compound, space group, system, method, remark, result
tetragonal Y4ScAg5(1 1 0) slab, "P4/mmm, tetragonal", film thickness 9.9 Å, r²SCAN, -, surface energy γ 1.10 J/m2
monoclinic CsBr2, "C2/m, monoclinic", -, r²SCAN+D3(BJ)-ATM+SOC, -, ΔE_f -1.57 eV/atom
rhombohedral MgIn2HfO6, "R3, rhombohedral", "neutral indium vacancy (site 1 of 2), 40-atom host supercell", mTASK, -, total spin magnetic moment of the cell 3 μB; maximum spin magnetic moment on a single atom 0.661 μB
rhombohedral Y3O, "R-3c, rhombohedral", "phosphorus-for-oxygen substitution, substituted fraction x = 1/8", LDA, -, density of states within about 0.4 eV of the Fermi energy 1.131 states/eV per atom
r-TiAl2(0 0 1) slab, -, film thickness 18.1 Å, PBEsol, -, work function Φ 4.33 eV
orthorhombic Zr4RuN2, "Cmcm, orthorhombic", "hafnium-for-zirconium substitution (next to 2 N and 2 Ru), substituted fraction x = 1/16", r²SCAN+SOC, -, density of states within about 0.4 eV of the Fermi energy 0.448 states/eV per atom
antiperovskite Ni3InN, -, "cadmium-for-indium substitution, substituted fraction x = 1/8", PET-OMat-S (machine-learned potential), -, substitution energy -0.08 eV
monoclinic ScIn4N5, "Cm, monoclinic", "tin-for-indium substitution (site 4 of 4), substituted fraction x = 1/12", LDA, doubtful: it includes the strain energy of another functional's geometry, substitution energy 0.18 eV
tetragonal SrLaRh5As2, "P4/mmm, tetragonal", "zirconium-for-lanthanum substitution, substituted fraction x = 1/4", PBEsol, -, lattice parameter a 4.163 Å; c-axis length 9.143 Å; average nearest-neighbor distance at the 12-coordinate dopant site 2.840 Å; relative change in volume per atom -1.566 %
gallium antimonide, -, "neutral gallium vacancy, 32-atom host supercell", LDA, -, computed energy gap between occupied and unoccupied states 0.000 eV
tetragonal AcSbOSe2, "P4/nmm, tetragonal", "nanosheet, 2L", TASK, -, computed E_g (direct) 0.196 eV
rutile lead dioxide(1 0 0) slab, -, film thickness 10.0 Å, r²SCAN, -, mean NN distance 2.145 Å; extent of the slab's atomic coordinates along the surface normal 9.647 Å; smallest interatomic separation 2.126 Å
rhombohedral Pt3Cu2Al2, "R3m, rhombohedral", "silver-for-platinum substitution (next to 3 Al, 3 Cu and 6 Pt), with 16.7% silver", PBEsol, -, density of states within about 0.4 eV of the Fermi energy 0.439 states/eV per atom
Au2ZnAt4, I-42m, -, r²SCAN, doubtful: it includes the strain energy of another functional's geometry, ΔE_f -0.36 eV/atom
cubic K2NaRhF6(1 1 0) slab, "Fm-3m, cubic", film thickness 11.8 Å, HISS, -, valence band maximum below the vacuum level 7.67 eV
CuMnBiSe3, P21/m, "(010) surface, 7.9 Å film", LDA, not the ground state, net magnetization 0.83 μB per atom
hexagonal LiBeAs(11-20) slab, "P63mc, hexagonal", film thickness 9.6 Å, r²SCAN+D4, doubtful: it includes the strain energy of another functional's geometry, surface energy γ 0.95 J/m2
Rb2ZrF6, P-3m1, "O substituting for F, 1 in 18", r²SCAN, -, substitution energy 4.06 eV
monoclinic InRhBr6, "C2, monoclinic", "nanosheet, 1L", sX-LDA, -, computed E_g (direct) 3.267 eV
orthorhombic Mg5PdZn2, "Fmmm, orthorhombic", "neutral magnesium vacancy (6-fold site), 32-atom host supercell", PBEsol, -, density of states within about 0.4 eV of the Fermi energy 0.348 states/eV per atom
rhombohedral BaPd2Ga(11-20) slab, "R-3m, rhombohedral", film thickness 4.4 Å, r²SCAN+SOC, -, surface energy γ 0.91 J/m2
tetragonal Cs2MgBr4(1 0 0) slab, "I4/mmm, tetragonal", film thickness 5.4 Å, HSE06, -, computed E_g 4.82 eV
Cs5H4Br, C2/m, "neutral H vacancy (site 1 of 2), 30-atom cell, from the pure elements", r²SCAN, -, E_form 0.80 eV
TiMo4S8Se2, Cm, "sheet, 2 layers", LDA, doubtful, work function Φ 5.74 eV
rhombohedral silver aluminum selenide(11-20) slab, "R-3m, rhombohedral", film thickness 3.7 Å, HSE06, -, valence band maximum below the vacuum level 6.57 eV
Ru6CuRhAl16, C2/m, -, r²SCAN, -, V/N 13.8 Å³ per atom
tetragonal Nb3Mo9Al4, "P-4m2, tetragonal", "neutral molybdenum on the aluminum site (next to 10 Mo and 2 Nb), 32-atom host supercell", WC, -, density of states within about 0.4 eV of the Fermi energy 0.552 states/eV per atom
trigonal NiAl5(11-20) slab, "P-3m1, trigonal", film thickness 4.2 Å, HSE06, doubtful, density of states within about 0.2 eV of the Fermi energy 0.334 states/eV per atom
trigonal Hf3NbAl2, "P-3m1, trigonal", "tungsten-for-hafnium substitution (11-fold site), substituted fraction x = 1/18", HSE06, -, density of states within about 0.4 eV of the Fermi energy 0.548 states/eV per atom
tetragonal ScMn2Al4, "I4/mmm, tetragonal", -, PBEsol, -, density of states within about 0.4 eV of the Fermi energy 0.683 states/eV per atom; spin polarization P close to the Fermi level 2.20 %; maximum spin magnetic moment on a single atom 1.987 μB; E_MAE (easy axis > 0) -0.049 meV/atom; magnetocrystalline anisotropy energy per unit volume (positive values favor an easy axis) -0.533 MJ/m³; local orbital moment on the most magnetic species 0.024 μB
monoclinic Mo2S3Te, "C2/m, monoclinic", "neutral molybdenum vacancy (next to 4 S and 2 Te), supercell size: 24 atoms, reference: pure elements", LDA, doubtful: it includes the strain energy of another functional's geometry, E_form 4.93 eV
CaZrP2, -, "(11-20) film, about 9 Å thick (on the ordered crystal's own axes), with Cd for the outermost Ca", HSE12s+SOC, -, valence band maximum below the vacuum level 4.88 eV